First-principles data

## CaNb₂O₆ (calcium metaniobate) in C2/m
MACE-MPA-0 (machine-learned potential) results
G_Hill: 45.81 GPa
Young's modulus (Voigt–Reuss–Hill average): 117.6 GPa
Poisson's ratio (Voigt–Reuss–Hill average): 0.283
v_L (polycrystal): 6.057 km/s
polycrystalline transverse sound velocity: 3.331 km/s
Θ_D (elastic): 454.5 K

## In2Ga2PSb3 in P3m1, on the lattice of In2Ga2AsSb3
PET-OMat-S (machine-learned potential) results
G_Hill: 19.49 GPa
Young's modulus (Voigt–Reuss–Hill average): 49.74 GPa
C11: 60.87 GPa
C12: 27.02 GPa
C13: 19.56 GPa
C33: 80.31 GPa

## Cs₂Se₅ in C2/m
PBEsol results
G_Hill: 8.25 GPa
Young's modulus (Voigt–Reuss–Hill average): 21.04 GPa
Poisson's ratio (Voigt–Reuss–Hill average): 0.275
v_L (polycrystal): 2.352 km/s
polycrystalline transverse sound velocity: 1.310 km/s

## Fe₇Pd₂ in P3̄m1
SevenNet-l3i5 (machine-learned potential) results
G_Hill: 29.41 GPa
Young's modulus (Voigt–Reuss–Hill average): 82.99 GPa
C11: 276.1 GPa
C12: 201.4 GPa
C13: 98.55 GPa
C33: 161.5 GPa

## ordered Mg₀.₅Cd₀.₅O in P4/nmm
PBEsol results
G_Hill: 65.88 GPa
Young's modulus (Voigt–Reuss–Hill average): 171.9 GPa
C11: 248.6 GPa
C12: 94.82 GPa
C13: 102.8 GPa

## MgSr₄Te₅ in I4/mmm
MACE-MPA-0 (machine-learned potential) results
G_Hill: 22.18 GPa
Young's modulus (Voigt–Reuss–Hill average): 55.17 GPa
C11: 63.77 GPa
C12: 28.41 GPa
C13: 14.55 GPa
C33: 79.98 GPa

## HfIrNiSi₂ in Cccm
SevenNet-l3i5 (machine-learned potential) results
G_Hill: 52.83 GPa
Young's modulus (Voigt–Reuss–Hill average): 145.5 GPa
Poisson's ratio (Voigt–Reuss–Hill average): 0.378
v_L (polycrystal): 4.948 km/s
polycrystalline transverse sound velocity: 2.195 km/s
Θ_D (elastic): 301.0 K

## Ca₂O₈ScY₃ in Cm
MACE-MPA-0 (machine-learned potential) results
G_Hill: 46.67 GPa
Young's modulus (Voigt–Reuss–Hill average): 124.0 GPa
Poisson's ratio (Voigt–Reuss–Hill average): 0.329
v_L (polycrystal): 6.423 km/s
polycrystalline transverse sound velocity: 3.243 km/s
Θ_D (elastic): 450.3 K

## AlCoRuZr in F4̄3m
PET-OMat-S (machine-learned potential) results
G_Hill: 87.12 GPa
Young's modulus (Voigt–Reuss–Hill average): 224.7 GPa
C11: 300.9 GPa
C12: 116.3 GPa
C44: 83.81 GPa
Poisson's ratio (Voigt–Reuss–Hill average): 0.289

## Mn₂Se₄Si in I4̄2m
PET-OMat-S (machine-learned potential) results
remark: doubtful: it relaxed to a cell whose proportions differ from the given one's by over 8%
G_Hill: 12.68 GPa
Young's modulus (Voigt–Reuss–Hill average): 33.66 GPa
Poisson's ratio (Voigt–Reuss–Hill average): 0.327
v_L (polycrystal): 3.504 km/s
polycrystalline transverse sound velocity: 1.776 km/s
Θ_D (elastic): 198.1 K

## MoO₆Sc₂ in I4̄2m
PBEsol results
G_Hill: 54.67 GPa
Young's modulus (Voigt–Reuss–Hill average): 147.0 GPa
C11: 196.0 GPa
C12: 150.7 GPa
C13: 116.2 GPa

## Ag₂Ba₂S₅U in C2/m
PET-OMat-S+D3(BJ) (machine-learned potential) results
G_Hill: 23.80 GPa
Young's modulus (Voigt–Reuss–Hill average): 61.78 GPa
Poisson's ratio (Voigt–Reuss–Hill average): 0.298
v_L (polycrystal): 3.724 km/s
polycrystalline transverse sound velocity: 1.998 km/s
Θ_D (elastic): 227.9 K

## Ag₂SSiTe₃Zn in Cm
PET-MAD-S 1.6 (machine-learned potential) results
G_Hill: 17.30 GPa
Young's modulus (Voigt–Reuss–Hill average): 46.34 GPa
Poisson's ratio (Voigt–Reuss–Hill average): 0.340
v_L (polycrystal): 3.600 km/s
polycrystalline transverse sound velocity: 1.775 km/s
Θ_D (elastic): 196.8 K

## ordered RuSi₀.₇₅Ge₀.₂₅ in R3
MACE-MPA-0 (machine-learned potential) results
G_Hill: 107.3 GPa
Young's modulus (Voigt–Reuss–Hill average): 266.2 GPa
C11: 341.7 GPa
C12: 110.6 GPa
C13: 73.43 GPa
C33: 341.6 GPa

## Ta2Pd4Au3 in C2/m
PET-OMat-S (machine-learned potential) results
G_Hill: 70.62 GPa
Young's modulus (Voigt–Reuss–Hill average): 188.3 GPa
Poisson's ratio (Voigt–Reuss–Hill average): 0.333
v_L (polycrystal): 4.257 km/s
polycrystalline transverse sound velocity: 2.129 km/s
Θ_D (elastic): 280.3 K

## CsF₅FrMn in Pmmm, lattice parameters set to FrRbMnF₅ values
r2SCAN results
G_Hill: 15.69 GPa
Young's modulus (Voigt–Reuss–Hill average): 40.49 GPa
maximum atom-resolved spin moment: 3.404 μ_B
Poisson's ratio (Voigt–Reuss–Hill average): 0.290
v_L (polycrystal): 3.242 km/s
polycrystalline transverse sound velocity: 1.762 km/s

## rock-salt neptunium bismuthide
optB88-vdW results
remark: doubtful: the cell is unstable against strain in DFT
G_Hill: 33.33 GPa
Young's modulus (Voigt–Reuss–Hill average): 83.29 GPa
C11: 166.9 GPa
C12: -0.30 GPa
C44: 15.99 GPa
Poisson's ratio (Voigt–Reuss–Hill average): 0.250

## RuZn₅Zr in P4/mmm
PET-OMat-S (machine-learned potential) results
G_Hill: 35.95 GPa
Young's modulus (Voigt–Reuss–Hill average): 95.94 GPa
C11: 164.2 GPa
C12: 27.77 GPa
C13: 89.68 GPa
C33: 137.5 GPa

## NiOsZr₆ in I4/mmm
MACE-MPA-0 (machine-learned potential) results
G_Hill: 39.66 GPa
Young's modulus (Voigt–Reuss–Hill average): 107.4 GPa
C11: 162.4 GPa
C12: 107.3 GPa
C13: 103.2 GPa
C33: 152.0 GPa

## Mo₇Ru in Im3̄m
MACE-MPA-0 (machine-learned potential) results
G_Hill: 86.78 GPa
Young's modulus (Voigt–Reuss–Hill average): 236.9 GPa
C11: 424.0 GPa
C12: 225.8 GPa
C44: 79.43 GPa
Poisson's ratio (Voigt–Reuss–Hill average): 0.365

## CsS₂Y in P6₃/mmc
MACE-MPA-0 (machine-learned potential) results
G_Hill: 25.35 GPa
Young's modulus (Voigt–Reuss–Hill average): 62.99 GPa
C11: 75.06 GPa
C12: 23.71 GPa
C13: 21.73 GPa
C33: 82.52 GPa

## CuGaMgTe₃ in Cm, lattice parameters set to MgCuInTe₃ values
r2SCAN results
G_Hill: 19.85 GPa
Young's modulus (Voigt–Reuss–Hill average): 49.85 GPa
Poisson's ratio (Voigt–Reuss–Hill average): 0.256
v_L (polycrystal): 3.569 km/s
polycrystalline transverse sound velocity: 2.045 km/s

## infinite-layer NiO₂Y
HISS results
remark: doubtful
G_Hill: 67.23 GPa
Young's modulus (Voigt–Reuss–Hill average): 178.9 GPa
C11: 392.9 GPa
C12: 176.1 GPa
C13: 39.96 GPa
C33: 322.9 GPa

## Hg₆S₅Te in P31m
PBEsol results
G_Hill: 14.81 GPa
Young's modulus (Voigt–Reuss–Hill average): 40.79 GPa
C11: 76.06 GPa
C12: 47.93 GPa
C13: 40.86 GPa
C33: 88.99 GPa